Task: estimate the r2SCANh result for CsCdHgGaSe₄ (space group C2) (remark: doubtful: it includes the strain energy of another functional's geometry).
Answer: mixing energy relative to CsHg₂GaSe₄ and CsCd₂GaSe₄ in the I222 structure 10.45 meV atom⁻¹